Crystal	Symmetry	Case	Theory	Remark	Result
AsSc2Se	P4/mmm, No. 123	Se(Sc) (q = 0) center (next to 4 As and 2 Se), 32-atom host supercell, chemical potentials taken from the elemental phases	BEEF-vdW	-	formation energy E_f 5.15 eV
IrN2Sr2	I4/mmm, No. 139	Va(Sr) (q = 0) center, 25-atom host supercell, chemical potentials taken from the elemental phases	vdW-DF2	doubtful: it includes the strain energy of another functional's geometry	formation energy E_f 2.81 eV
SnPt3SSe7	P3m1	neutral Se vacancy (site 5 of 7), 48-atom cell, from the pure elements	MACE-MPA-0 (machine-learned potential)	doubtful: it includes the strain energy of another functional's geometry	formation energy E_f 1.60 eV
Pd2PtSn2	Cmc21, No. 36	(100) slab, 8.6-Å-thick slab	r2SCAN+D3(BJ)-ATM	-	WF 4.60 eV